Relaxed structures from a DFT study of interstitial O near the interface of amorphous HfO2 on amorphous InGaZnO4

They can include metastable forms and reference structures, such as a clean host or a free molecule. Learned potentials proposed many of the starting structures, and made any amorphous part.

A periodic cell (Ga20Hf40In20O161Zn20, charge +1, net moment 1 μB), relaxed in r2SCAN:
261
Lattice="11 0 0 0 11 0 0 0 26.3517" pbc="T T T"
O 7.869 1.05 0.063
O 6.045 8.408 0.114
In 1.715 9.326 0.24
O 4.372 5.715 0.442
O 5.174 0.095 0.472
Ga 0.869 4.349 0.72
O 3.429 8.277 0.674
In 9.525 2.174 0.891
O 10.376 5.609 0.89
Zn 5.222 2.033 0.993
O 0.205 7.975 1.127
O 7.626 9.788 1.541
Zn 6.974 7.514 1.599
O 7.179 5.444 1.682
In 4.833 9.578 1.826
In 1.878 1.054 1.909
In 9.692 9.568 1.865
O 0.735 10.309 1.86
O 0.749 2.855 1.99
O 1.838 5.378 1.996
Zn 7.255 0.607 2.068
O 3.652 2.168 2.202
Ga 8.991 5.527 2.237
In 3.63 6.615 2.202
O 8.781 7.471 2.314
O 6.607 2.436 2.356
Ga 0.649 6.785 2.482
O 9.22 3.682 2.643
O 9.237 0.888 2.664
O 5.351 7.759 2.79
O 3.196 10.459 2.843
Zn 2.942 3.79 2.9
Zn 6.174 4.229 2.867
O 1.981 7.841 3.148
O 5.843 10.871 3.412
O 4.506 4.901 3.473
Ga 1.612 9.632 3.59
Zn 4.228 0.954 3.714
O 10.456 5.947 3.651
Zn 8.133 2.464 3.83
In 0.097 3.861 3.792
O 10.322 9.31 3.94
O 1.218 0.628 4.108
O 7.661 5.996 4.52
In 9.113 7.619 4.52
In 10.18 0.399 4.599
O 1.989 4.007 4.596
In 5.782 7.185 4.752
Ga 6.827 10.386 4.859
O 6.779 3.263 5.043
O 3.669 6.831 4.981
O 7.276 8.656 5.014
O 10.19 2.65 5.199
O 8.162 0.676 5.254
O 3.735 1.75 5.395
In 3.654 4.807 5.55
O 2.055 9.449 5.465
Ga 7.267 4.816 5.874
In 2.012 0.656 6.097
Zn 5.426 2.172 6.06
Ga 2.99 8.02 6.154
O 5.648 5.61 6.328
O 5.968 0.091 6.357
O 9.913 7.544 6.481
O 10.942 10.776 6.513
Zn 0.379 8.836 6.738
O 4.742 8.477 6.762
Ga 10.62 3.07 6.939
Ga 7.721 0.988 7.097
O 0.074 4.782 7.419
O 8.342 4.912 7.378
O 1.804 7.459 7.432
Ga 4.866 10.151 7.496
O 0.979 1.944 7.628
O 3.293 4.509 7.58
Ga 9.766 6.112 7.574
O 6.44 2.263 7.714
Zn 5.572 6.963 7.735
O 3.15 10.799 7.732
O 9.178 2.189 7.776
Zn 1.744 5.617 8.056
O 8.431 10.628 8.128
In 10.377 0.425 8.462
O 7.216 7.253 8.719
O 0.6 9.587 8.84
In 7.79 3.502 8.906
O 5.736 10.408 9.086
Zn 1.962 2.321 9.2
Ga 2.371 10.05 9.249
Ga 4.199 4.537 9.26
O 4.534 6.454 9.281
O 10.26 6.674 9.327
In 7.548 9.181 9.281
Zn 5.486 1.427 9.418
O 3.882 2.677 9.568
O 3.631 8.92 9.939
O 6.093 4.481 9.996
Ga 10.939 8.32 10.011
O 2.41 5.419 10.075
O 7.185 1.97 10.245
O 2.113 0.485 10.344
O 10.078 0.963 10.459
Ga 3.152 7.164 10.488
O 9.302 9.019 10.538
O 8.987 4.037 10.59
In 6.347 6.58 10.571
Ga 9.649 5.734 10.807
O 1.176 2.832 10.928
Ga 4.918 9.871 11.035
O 1.406 7.908 11.075
O 6.442 8.733 11.137
O 5.09 0.696 11.304
In 8.259 0.634 11.351
Zn 0.61 0.45 11.592
In 3.384 1.806 11.585
Ga 1.732 4.446 11.588
Zn 6.744 3.248 11.692
O 8.231 6.516 11.732
O 0.05 5.252 11.883
O 4.525 6.725 11.9
O 3.496 3.895 12.063
In 10.074 3.122 12.218
In 8.875 8.521 12.547
O 0.113 9.803 12.573
O 4.051 9.468 12.657
O 7.934 2.113 12.882
Ga 4.433 5.171 12.889
Ga 1.098 8.26 12.981
O 8.086 10.45 12.991
O 6.161 4.472 13.063
O 10.834 1.479 13.185
O 2.643 0.991 13.326
Zn 5.133 8.111 13.316
O 10.443 7.392 13.402
O 1.248 3.862 13.544
Zn 7.893 5.442 13.501
O 2.063 6.634 13.454
O 9.521 4.421 13.891
O 6.796 7.182 13.862
Zn 10.321 10.722 14.029
Hf 0.267 5.62 14.12
Zn 3.274 10.306 14.18
O 7.479 8.259 14.286
Hf 1.446 2.102 14.478
Hf 7.429 0.957 14.618
O 4.275 5.482 14.711
O 1.845 8.813 14.726
O 5.654 2.248 15.064
O 4.673 8.216 15.241
Hf 2.977 7.084 15.306
Hf 5.7 4.214 15.402
O 8.962 10.855 15.395
O 0.675 0.282 15.523
O 7.427 5.096 15.476
O 8.421 2.314 15.736
O 6.078 10.83 15.718
O 2.891 2.595 15.848
O 1.657 5.58 15.845
O 0.086 2.771 15.915
O 10.204 5.958 15.86
O 3.356 10.699 16.067
Hf 9.202 4.218 16.171
Hf 4.53 1.242 16.527
Hf 10 1.138 16.591
Hf 5.807 9.03 16.732
Hf 1.284 9.703 16.737
O 7.481 8.027 16.939
O 2.361 7.83 17.136
O 10.766 8.229 17.118
O 5.458 4.318 17.334
Hf 0.559 6.377 17.436
Hf 1.77 3.349 17.479
O 10.873 4.315 17.651
O 10.481 10.584 17.826
O 8.29 4.657 17.902
O 5.043 7.394 17.86
O 5.85 1.474 18.033
Hf 6.72 6.125 18.201
Hf 9.024 8.752 18.151
O 9.327 1.981 18.301
O 3.477 2.299 18.265
O 2.242 10.252 18.35
O 5.104 9.911 18.491
O 1.031 1.953 18.624
O 2.095 5.145 18.553
O 7.959 10.411 18.553
Hf 3.532 8.496 19.017
Hf 5.217 3.216 19.157
O 8.095 7.206 19.226
Hf 9.803 3.786 19.305
O 10.567 6.13 19.307
Hf 6.303 0.242 19.744
Hf 9.659 0.417 19.655
Hf 2.552 0.842 19.682
O 5.809 5.311 19.724
O 1.654 7.777 19.695
O 9.97 8.953 19.972
O 6.838 2.511 20.164
O 4.555 1.267 20.364
Hf 1.372 5.773 20.373
O 8.592 4.787 20.512
O 0.508 0.174 20.611
O 2.995 9.928 20.61
O 0.403 4.037 20.706
O 4.257 7.594 20.651
O 9.678 2.208 20.764
O 4.163 3.821 20.793
O 8.096 0.169 20.923
Hf 9.248 6.684 20.925
Hf 0.782 9.127 21.047
O 2.261 2.001 21.373
O 5.976 9.915 21.433
Hf 4.658 5.716 21.605
O 0.15 7.023 21.749
Hf 7.53 3.541 21.75
Hf 0.372 2.241 21.875
O 7.904 7.825 21.87
O 2.535 5.927 21.985
Hf 4.117 2.33 22.323
O 6.502 5.199 22.293
Hf 4.174 9.224 22.255
Hf 7.889 9.777 22.4
O 2.073 8.686 22.6
O 10.065 9.555 22.567
O 4.023 0.222 22.837
O 8.948 5.622 22.848
O 6.152 2.418 22.874
O 5.079 7.382 23.089
O 4.139 4.285 23.215
O 8.702 2.892 23.27
O 0.598 0.817 23.45
O 0.399 3.401 23.517
Hf 1.524 6.961 23.457
Hf 7.24 6.72 23.563
O 8.503 0.112 24.015
O 7.239 8.759 24.119
O 3.248 2.115 24.294
Hf 9.683 4.42 24.353
Hf 10.389 10.419 24.375
O 3.952 9.264 24.509
O 6.109 0.304 24.569
Hf 7.297 1.991 24.586
O 0.086 6.022 24.6
O 2.946 6.339 24.703
Hf 4.111 0.239 24.869
O 5.883 5.84 24.889
O 0.603 8.629 24.887
Hf 1.192 2.065 25.003
Hf 3.994 4.351 25.182
O 8.485 6.34 25.253
Hf 4.573 7.421 25.32
O 8.236 3.598 25.628
O 5.562 3.065 25.725
Hf 7.261 10.023 25.793
O 10.78 0.81 25.92
O 10.741 3.349 25.925
Hf 10.148 7.275 25.87
O 9.29 9.25 25.907
O 2.255 3.688 26.015
O 2.369 0.388 26.117
Zn 6.854 4.834 26.238

A periodic cell (Ga20Hf40In20O161Zn20, charge +1, net moment 1 μB), relaxed in r2SCAN:
261
Lattice="11 0 0 0 11 0 0 0 26.3517" pbc="T T T"
O 7.84 1.03 0.055
O 6.036 8.39 0.107
In 1.706 9.302 0.242
O 4.362 5.702 0.445
O 5.151 0.078 0.46
Ga 0.852 4.332 0.723
O 3.424 8.26 0.676
In 9.488 2.176 0.889
O 10.353 5.588 0.896
Zn 5.215 2.015 1.005
O 0.203 7.954 1.12
O 7.607 9.774 1.534
Zn 6.973 7.528 1.619
O 7.167 5.445 1.711
In 4.82 9.568 1.828
O 0.728 10.294 1.848
In 1.863 1.042 1.912
In 9.681 9.574 1.866
O 0.736 2.843 1.988
O 1.829 5.364 1.988
Zn 7.25 0.595 2.071
O 3.641 2.153 2.197
In 3.628 6.598 2.226
O 6.614 2.427 2.344
Ga 8.979 5.519 2.262
O 8.788 7.471 2.305
Ga 0.644 6.769 2.479
O 9.242 0.857 2.638
O 9.208 3.666 2.657
O 5.347 7.755 2.795
O 3.184 10.447 2.837
Zn 2.934 3.772 2.905
Zn 6.174 4.21 2.898
O 1.975 7.828 3.137
O 5.831 10.867 3.4
O 4.492 4.881 3.466
Ga 1.596 9.616 3.583
Zn 4.213 0.941 3.718
O 10.45 5.937 3.65
Zn 8.126 2.454 3.846
In 0.094 3.85 3.794
O 10.332 9.308 3.93
O 1.219 0.628 4.094
O 7.668 6.004 4.53
In 9.123 7.621 4.524
In 10.187 0.397 4.595
O 1.984 4.003 4.596
In 5.786 7.198 4.765
Ga 6.829 10.394 4.843
O 6.762 3.283 5.027
O 3.667 6.82 4.956
O 7.291 8.668 4.986
O 8.164 0.694 5.224
O 10.202 2.643 5.205
O 3.738 1.746 5.396
O 2.051 9.437 5.443
In 3.647 4.804 5.557
Ga 7.268 4.821 5.885
In 2.018 0.638 6.088
Zn 5.428 2.171 6.072
Ga 2.995 8.015 6.13
O 5.975 0.101 6.335
O 5.642 5.609 6.321
O 9.926 7.54 6.473
O 10.96 10.767 6.498
O 4.76 8.474 6.707
Zn 0.392 8.824 6.766
Ga 10.647 3.074 6.944
Ga 7.744 0.989 7.082
O 0.082 4.787 7.434
O 8.347 4.907 7.383
O 1.83 7.455 7.425
Ga 4.877 10.145 7.469
O 1.008 1.941 7.62
O 3.284 4.492 7.585
Ga 9.768 6.117 7.578
O 6.475 2.261 7.705
Zn 5.567 6.975 7.723
O 3.143 10.735 7.697
O 9.202 2.181 7.76
Zn 1.753 5.623 8.087
O 8.464 10.615 8.082
In 10.405 0.422 8.444
O 7.216 7.282 8.675
O 0.59 9.569 8.842
In 7.824 3.474 8.917
O 5.748 10.406 9.046
Zn 2.067 2.281 9.155
Ga 2.38 9.997 9.239
Ga 4.224 4.525 9.257
O 4.537 6.427 9.256
O 10.262 6.708 9.318
In 7.575 9.198 9.263
Zn 5.539 1.394 9.429
O 3.968 2.669 9.545
O 3.653 8.89 9.949
O 6.128 4.47 10.018
O 2.414 5.398 10.107
Ga 10.898 8.357 10.068
O 2.21 0.468 10.287
O 7.214 1.955 10.279
O 10.109 0.961 10.421
In 6.361 6.588 10.536
Ga 3.167 7.141 10.511
O 9.068 3.978 10.556
O 9.285 9.071 10.637
Ga 9.662 5.703 10.759
O 1.375 2.749 10.953
O 1.4 7.9 11.054
O 6.49 8.77 11.089
Ga 4.92 9.849 11.055
O 5.119 0.666 11.304
In 8.329 0.622 11.363
Zn 0.684 0.654 11.518
In 3.444 1.816 11.571
Ga 1.738 4.413 11.627
O 8.213 6.438 11.601
Zn 6.789 3.319 11.693
O 0.021 5.222 11.903
O 4.559 6.733 11.87
O 3.541 3.899 12.106
In 9.913 3.231 12.406
In 8.572 8.459 12.586
O 0.426 10.005 12.571
O 4.168 9.396 12.706
O 8.021 2.188 12.872
Ga 4.496 5.204 12.863
Ga 1.092 8.341 12.932
O 6.213 4.501 13.147
O 8.121 10.516 13.062
O 10.908 1.608 13.202
Zn 5.464 8.182 13.337
O 2.805 1.036 13.401
O 10.413 7.526 13.355
O 2.007 6.734 13.462
O 1.274 3.99 13.57
Zn 7.778 5.765 13.632
O 7.158 7.566 13.772
O 9.413 4.616 13.969
Zn 10.49 10.767 13.988
Hf 0.221 5.745 14.116
Zn 3.284 10.286 14.143
Hf 1.544 2.198 14.423
Hf 7.597 1.014 14.632
O 4.245 5.498 14.689
O 1.868 8.886 14.801
O 5.798 2.304 15.082
O 4.666 8.189 15.183
Hf 2.975 7.102 15.265
O 9.211 0.03 15.365
Hf 5.69 4.277 15.388
O 0.871 0.352 15.601
O 8.592 2.415 15.748
O 7.34 5.273 15.678
O 6.343 10.874 15.742
O 3.005 2.665 15.833
O 0.271 2.851 15.902
O 1.65 5.621 15.851
O 10.21 6.072 15.911
O 8.556 8.735 15.933
O 3.797 10.608 16.088
Hf 9.166 4.343 16.19
Hf 4.616 1.388 16.512
O 7.464 8.406 16.632
Hf 5.458 9.288 16.632
Hf 10.195 1.26 16.653
Hf 1.25 9.669 16.753
O 2.475 7.843 17.161
O 5.377 4.243 17.342
O 10.873 8.232 17.251
Hf 1.788 3.372 17.437
Hf 0.607 6.371 17.479
O 10.847 4.32 17.643
O 5.257 7.457 17.777
O 10.455 10.595 17.846
O 8.264 4.593 17.953
O 5.846 1.466 18.054
Hf 9.047 8.813 18.14
Hf 6.627 5.999 18.196
O 9.324 1.995 18.334
O 3.454 2.292 18.267
O 2.273 10.266 18.297
O 1.007 1.896 18.475
O 2.085 5.143 18.571
O 5.035 9.913 18.58
O 7.948 10.421 18.631
O 8.072 7.205 18.999
Hf 3.5 8.495 19.056
Hf 5.165 3.182 19.205
Hf 9.77 3.821 19.313
O 10.548 6.082 19.324
Hf 2.516 0.831 19.647
Hf 9.588 0.463 19.666
O 5.747 5.255 19.733
O 1.616 7.761 19.695
Hf 6.268 0.218 19.791
O 9.934 8.847 19.983
O 6.804 2.493 20.187
O 4.517 1.265 20.367
Hf 1.345 5.754 20.407
O 8.54 4.824 20.513
O 0.45 0.164 20.574
O 4.227 7.551 20.646
O 2.94 9.91 20.601
O 0.409 3.999 20.692
O 9.615 2.248 20.803
O 4.091 3.809 20.818
Hf 9.219 6.728 20.863
O 8.06 0.184 20.979
Hf 0.737 9.116 21.059
O 2.218 1.965 21.352
O 5.938 9.9 21.449
Hf 4.612 5.69 21.648
Hf 7.524 3.523 21.758
O 0.109 6.999 21.752
O 7.838 7.809 21.816
Hf 0.338 2.23 21.885
O 2.498 5.919 22.019
Hf 4.075 2.31 22.334
O 6.467 5.173 22.291
Hf 4.132 9.208 22.274
Hf 7.863 9.757 22.411
O 2.037 8.673 22.598
O 10.043 9.529 22.556
O 3.987 0.198 22.835
O 8.924 5.619 22.849
O 6.112 2.411 22.868
O 5.043 7.366 23.092
O 4.104 4.272 23.237
O 8.652 2.886 23.312
O 0.568 0.798 23.443
O 0.364 3.389 23.516
Hf 7.223 6.693 23.546
Hf 1.485 6.957 23.487
O 8.481 0.069 24.023
O 7.234 8.72 24.114
O 3.208 2.084 24.282
Hf 9.644 4.416 24.372
Hf 10.364 10.401 24.381
O 3.923 9.248 24.507
O 6.086 0.279 24.553
Hf 7.231 1.998 24.611
O 0.055 6.006 24.615
O 2.916 6.337 24.719
Hf 4.086 0.224 24.875
O 5.866 5.822 24.884
O 0.58 8.606 24.887
Hf 1.162 2.046 25.003
Hf 3.979 4.34 25.207
O 8.458 6.301 25.262
Hf 4.558 7.407 25.33
O 5.529 3.021 25.707
O 8.208 3.585 25.67
Hf 7.245 10.008 25.787
O 10.749 0.793 25.911
O 10.72 3.336 25.925
Hf 10.119 7.258 25.89
O 9.272 9.229 25.912
O 2.236 3.668 26.013
O 2.343 0.371 26.112
Zn 6.875 4.885 26.251

A periodic cell (Ga20Hf40In20O161Zn20, charge +1, net moment 1 μB), relaxed in r2SCAN:
261
Lattice="11 0 0 0 11 0 0 0 26.3517" pbc="T T T"
O 7.895 1.068 0.067
O 6.056 8.413 0.103
In 1.72 9.325 0.24
O 4.381 5.719 0.437
O 5.191 0.099 0.476
Ga 0.857 4.346 0.708
O 3.439 8.282 0.671
In 9.57 2.141 0.914
O 10.372 5.604 0.884
Zn 5.231 2.036 0.997
O 0.205 7.97 1.127
O 7.638 9.788 1.533
Zn 6.985 7.515 1.584
O 7.188 5.442 1.672
In 4.84 9.579 1.825
In 1.886 1.049 1.906
In 9.696 9.549 1.874
O 0.739 10.303 1.861
O 0.729 2.839 1.973
O 1.84 5.37 1.978
Zn 7.266 0.606 2.068
O 3.652 2.169 2.197
Ga 8.996 5.523 2.24
In 3.635 6.617 2.195
O 8.781 7.464 2.327
O 6.597 2.421 2.39
Ga 0.654 6.775 2.477
O 9.216 3.673 2.649
O 9.245 0.873 2.676
Zn 6.187 4.228 2.849
O 5.363 7.754 2.777
O 3.2 10.463 2.841
Zn 2.94 3.796 2.873
O 1.99 7.832 3.134
O 5.85 10.858 3.408
O 4.517 4.889 3.452
O 10.466 5.939 3.648
Ga 1.614 9.624 3.577
Zn 4.248 0.961 3.709
Zn 8.129 2.463 3.85
In 0.093 3.844 3.79
O 10.328 9.295 3.944
O 1.206 0.641 4.099
O 7.683 5.977 4.537
In 9.13 7.601 4.543
In 10.18 0.379 4.609
O 1.989 4.011 4.571
In 5.802 7.169 4.73
Ga 6.828 10.375 4.86
O 3.682 6.816 4.952
O 7.287 8.646 5.012
O 6.801 3.254 5.09
O 10.191 2.659 5.221
O 8.165 0.668 5.253
O 3.742 1.759 5.389
O 2.056 9.447 5.434
In 3.675 4.787 5.512
Ga 7.286 4.814 5.911
In 2.009 0.659 6.069
Zn 5.423 2.179 6.088
Ga 2.993 8.02 6.103
O 5.956 0.099 6.342
O 5.652 5.607 6.314
O 9.904 7.527 6.517
O 10.962 10.737 6.519
O 4.739 8.493 6.713
Zn 0.374 8.799 6.798
Ga 10.616 3.097 6.96
Ga 7.71 1.001 7.086
O 8.319 4.93 7.448
O 1.836 7.459 7.414
O 3.283 4.44 7.524
O 0.03 4.803 7.507
Ga 4.833 10.163 7.466
O 0.979 1.948 7.604
O 6.444 2.251 7.744
Ga 9.727 6.157 7.688
Zn 5.572 6.995 7.683
O 3.098 10.758 7.695
O 9.177 2.191 7.779
Zn 1.751 5.595 7.988
O 8.419 10.629 8.099
In 10.371 0.411 8.431
O 7.184 7.301 8.701
In 7.812 3.465 8.949
O 0.499 9.539 8.924
Zn 2.034 2.238 9.146
O 5.69 10.408 9.062
Ga 4.214 4.483 9.183
O 4.515 6.399 9.185
Ga 2.296 9.984 9.195
In 7.503 9.225 9.258
O 10.174 6.781 9.439
Zn 5.497 1.381 9.477
O 3.928 2.648 9.568
O 3.595 8.863 9.848
O 6.088 4.457 9.971
O 2.398 5.334 9.992
O 2.171 0.438 10.283
O 7.152 1.966 10.317
Ga 10.831 8.426 10.281
O 10.103 0.944 10.408
Ga 3.128 7.08 10.357
In 6.301 6.529 10.51
O 9.002 4.004 10.672
O 9.144 9.157 10.724
O 1.309 2.735 10.927
Ga 9.617 5.731 10.868
O 1.455 7.833 11.027
Ga 4.746 9.817 11.01
O 6.291 8.72 11.09
O 4.986 0.585 11.35
In 8.346 0.68 11.381
Zn 0.657 0.58 11.528
Ga 1.691 4.414 11.511
In 3.368 1.83 11.593
Zn 6.847 3.359 11.715
O 8.132 6.489 11.655
O 4.466 6.695 11.813
O 0.078 5.296 11.922
O 3.42 3.917 12.14
In 9.964 3.2 12.495
In 8.035 8.604 12.492
O 0.481 9.818 12.475
O 3.685 9.244 12.642
Ga 1.791 8.533 12.806
O 8.045 2.215 12.889
Ga 4.432 5.192 12.873
O 7.6 10.609 12.95
O 6.157 4.51 13.1
O 10.854 1.443 13.173
O 10.364 7.395 13.242
Zn 5.142 8.046 13.324
O 2.763 0.995 13.395
O 2.057 6.752 13.517
O 1.139 3.83 13.586
Zn 7.744 5.793 13.66
O 6.883 7.533 13.786
O 9.441 4.649 13.948
O 9.713 8.308 13.978
Zn 10.512 10.524 13.965
Hf 0.391 5.631 14.166
Zn 3.383 10.33 14.296
Hf 1.477 2.051 14.495
Hf 7.412 0.985 14.577
O 4.302 5.582 14.696
O 1.89 8.87 14.822
O 5.671 2.292 15.031
O 4.63 8.373 15.224
O 9.043 10.922 15.191
Hf 5.693 4.263 15.378
Hf 3.018 7.149 15.385
O 0.712 0.282 15.511
O 7.378 5.211 15.602
O 8.444 2.378 15.706
O 6.131 10.871 15.738
O 2.899 2.646 15.845
O 0.112 2.769 15.917
O 1.719 5.582 15.864
O 10.279 6.019 15.857
Hf 9.2 4.28 16.155
O 3.429 10.774 16.151
Hf 9.992 1.16 16.515
Hf 4.57 1.333 16.54
Hf 5.818 9.075 16.745
Hf 1.264 9.711 16.773
O 7.489 8.071 16.911
O 2.359 7.839 17.195
O 10.781 8.239 17.159
O 5.41 4.268 17.308
Hf 1.783 3.369 17.483
Hf 0.586 6.392 17.466
O 10.88 4.339 17.628
O 5.032 7.392 17.786
O 10.471 10.606 17.771
O 8.308 4.659 17.909
O 5.876 1.481 18.054
Hf 6.733 6.125 18.131
Hf 9.017 8.754 18.146
O 9.343 1.983 18.26
O 3.491 2.307 18.266
O 2.233 10.258 18.375
O 5.137 9.892 18.537
O 7.966 10.423 18.54
O 2.102 5.152 18.571
O 1.047 1.992 18.658
Hf 3.54 8.51 19.032
Hf 5.235 3.232 19.166
O 8.092 7.197 19.197
Hf 9.818 3.778 19.283
O 10.578 6.139 19.306
Hf 9.672 0.43 19.618
Hf 2.568 0.859 19.688
O 5.819 5.317 19.668
O 1.664 7.783 19.722
Hf 6.318 0.25 19.757
O 9.973 8.965 19.962
O 6.855 2.527 20.178
O 4.57 1.284 20.373
Hf 1.375 5.777 20.394
O 8.611 4.782 20.496
O 0.514 0.18 20.601
O 4.28 7.597 20.642
O 3.02 9.941 20.617
O 9.694 2.207 20.732
O 0.402 4.044 20.715
O 4.17 3.838 20.792
O 8.12 0.17 20.91
Hf 9.247 6.676 20.909
Hf 0.776 9.138 21.052
O 2.271 2.006 21.385
O 5.994 9.928 21.45
Hf 4.667 5.728 21.591
Hf 7.554 3.558 21.753
O 0.144 7.019 21.755
Hf 0.374 2.242 21.867
O 7.919 7.827 21.861
O 2.549 5.942 21.992
Hf 4.131 2.343 22.327
O 6.506 5.217 22.267
Hf 4.185 9.24 22.262
Hf 7.909 9.78 22.39
O 2.079 8.695 22.599
O 10.085 9.553 22.565
O 4.04 0.236 22.844
O 8.937 5.601 22.836
O 6.171 2.44 22.885
O 5.084 7.394 23.087
O 8.746 2.865 23.242
O 4.149 4.295 23.213
O 0.606 0.817 23.445
O 0.42 3.401 23.514
Hf 1.529 6.973 23.459
Hf 7.242 6.728 23.558
O 8.519 0.115 24.012
O 7.251 8.77 24.108
O 3.262 2.125 24.3
Hf 9.693 4.415 24.334
Hf 10.403 10.418 24.375
O 3.963 9.276 24.508
O 6.125 0.316 24.577
Hf 7.331 1.991 24.572
O 0.09 6.02 24.594
O 2.947 6.348 24.707
Hf 4.128 0.249 24.876
O 5.886 5.847 24.879
O 0.615 8.626 24.885
Hf 1.202 2.066 24.995
Hf 3.994 4.353 25.181
O 8.488 6.369 25.239
Hf 4.58 7.427 25.314
O 8.217 3.629 25.568
O 5.559 3.079 25.742
Hf 7.276 10.026 25.788
O 10.806 0.798 25.922
O 10.728 3.337 25.917
Hf 10.153 7.274 25.863
O 9.302 9.252 25.903
O 2.248 3.695 26.009
O 2.385 0.387 26.119
Zn 6.839 4.829 26.231
